Simulation summary

When the (101) surface plane of Sr₃Al₂As₄ [C2/c, No. 15] is calculated with r2SCAN+rVV10, the E_surf is 0.66 J m⁻².
We ran r2SCAN meta-GGA on LiIn(CO₃)₂ [R-3, No. 148] and found that its G-modulus is 44 GPa and its E-modulus is 111 GPa.
When the (110) surface plane of Ba₃MgO [Pm-3m, No. 221] is calculated with r2SCAN+rVV10, the E_surf is 0.57 J m⁻².
When In₃AsSe₃ [Cm, No. 8] is calculated with r2SCAN+rVV10, the G-modulus is 17 GPa and the E-modulus is 43 GPa.
When a neutral Hf vacancy (V_Hf) in Hf₄ZnGa₁₁ [P4mm, No. 99] (Hf-rich regime) is calculated with r2SCAN meta-GGA, the energy of formation is 1.93 eV.
We ran an optimally tuned hybrid (PBE-based, with a spin-orbit correction) on vanadyl arsenate (VO(AsO₄)) [P2₁/c, No. 14] and found that its excess of the minimum direct energy gap over Eg as predicted by the optimally tuned hybrid is 0.01 eV.
We ran r2SCAN+rVV10 on LiSbO3 [R3c] (no spin) and found that its ρ is 5.79 g cm⁻³ and its atomization energy per atom is 4.49 eV per atom.
We ran a search for surface states (r2SCAN) on Cu₄CdZnGe₂S₈ [P-42m, No. 111] and found that its calculated in-gap extent of unoccupied surface states below the bulk CBM is 0.00 eV, its calculated band gap narrowing due to occupied surface states is 0.00 eV and its calculated combined extension of occupied and unoccupied surface states into the gap is 0.00 eV.
When Co₄Ga₃Ge [R-3m, No. 166] is calculated with r2SCAN meta-GGA, the V/N is 11.7 Å3/atom.
We ran r2SCAN meta-GGA on Mg4Hf12N15F [I4/mmm] (no spin) and found that its formation energy per atom is -1.81 eV per atom.
We ran r2SCAN meta-GGA on Co4Pt5 [I4/mmm] and found that its V/N is 13.6 Å3/atom.
We ran the RPA on formation and cohesion (on r2SCAN's orbitals) on ScPdPt6 [P4/mmm] and found that its random-phase-approximation (RPA) formation energy is -0.56 eV per atom and its E_coh (RPA) is 5.69 eV per atom.
We ran r2SCAN meta-GGA on DyHg₃ [P6₃/mmc, No. 194] and found that its formation energy per atom is -0.43 eV per atom.
When the (112) surface of Mg2SeS [P-4m2] is calculated with the study of adsorption in HSE06+D4 (starting from r2SCAN+rVV10's structures), the HSE06+D4 adsorption energy of hydrogen is 1.89 eV.
When the (130) surface of Y2In [P63/mmc] is calculated with r2SCAN meta-GGA, the work function φ is 3.38 eV.
When Ba₉CaW₁₀O₄₀ [I-4, No. 82] (ISPIN = 1) is calculated with B3LYP, the ρ is 6.06 g cm⁻³.
We ran r2SCAN meta-GGA on the (110) surface plane of pyrochlore Mn₂Sc₂O₇ and found that its ΔE_ads of undissociated H₂ at the r²SCAN level is -0.15 eV.
We ran r2SCAN meta-GGA on a neutral Zn vacancy (V_Zn) in MgZn₂S₃ [Cc, No. 9] and found that its net moment change per monovacancy (ΔM_vac) is 0.00 Bohr magnetons.
When Sc4Se2S3 [C2/m] is calculated with r2SCAN meta-GGA, the total magnetic moment per atom is 0.00 μ_B/atom.
We ran HSE06 hybrid DFT on Ba3Sn2 [P43212] and found that its calculated E_gap is 0.75 eV.
When the (110) surface plane of NaSn₄Se₅ [I4/m, No. 87] is calculated with r2SCAN+rVV10 (remark: perhaps lowered by a distortion), the E_surf is 0.38 J m⁻².
When the (110) surface plane of HfZn [Pm-3m, No. 221] is calculated with r2SCAN meta-GGA (remark: on (110), with the saddle 0.96 eV below the gas), the r²SCAN barrier height Eb for dissociative chemisorption of gaseous N₂ is 0.00 eV.
When Sr2ScGaO5 [Ima2] is calculated with r2SCAN+rVV10, the formation energy per atom is -3.13 eV per atom.
When VCoOs [P6₃/mmc, No. 194] is calculated with r2SCAN meta-GGA, the V/N is 12.3 Å3/atom.
When Li on Cd's site in Cd2ZnTe3 [Cc] is calculated with a hydrogen-like model (on r2SCAN+rVV10's band mass) (remark: a hydrogen-like estimate), the acceptor charge transition level referenced to the VBM is 0.05 eV and the depth ΔE of the deepest defect level from the closer of Ec and Ev is 0.05 eV.
When the (103) surface plane of UNi₂Si₂ [I4/mmm, No. 139] is calculated with r2SCAN meta-GGA, the E_ads(H) from r2SCAN is -0.437 eV, the CO adsorption energy using the regularized-restored SCAN (r²SCAN) functional is -1.41 eV and the atomic hydrogen adsorption energy minus CO adsorption energy from the r²SCAN meta-GGA is 0.97 eV.
We ran r2SCAN meta-GGA on FeB-type manganese monoboride and found that its max. atomic moment is 2.15 Bohr magnetons, its μ0M is 1.46 T, its absolute spin polarisation at the Fermi level is 27 % and its ferromagnetic stabilization energy relative to the lowest competing magnetic order is 114 meV per magnetic atom. Experiment gives it a saturation moment per atom of 0.96 μB (0 K).
We ran r2SCAN meta-GGA on Ca₂AlO₃Cl [P4/nmm, No. 129] and found that its V/N is 13.8 Å3/atom.
When K₂PdS₂ [Immm, No. 71] is calculated with r2SCAN meta-GGA, the G-modulus is 20 GPa and the E-modulus is 51 GPa.
When calcium zirconate (CaZrO₃) [R-3, No. 148] is calculated with HSE06 hybrid DFT, the total magnetic moment per atom is 0.00 μ_B/atom.
When Sr4Ni [Cmce] is calculated with r2SCAN+rVV10, the total magnetic moment per atom is 0.00 μ_B/atom.
When AgHgSe [C2/m] is calculated with r2SCAN meta-GGA, the ρ is 8.30 g cm⁻³, the formation energy ΔEcp relative to the most competing phases is 17 meV/atom and the atomization energy per atom is 2.11 eV per atom.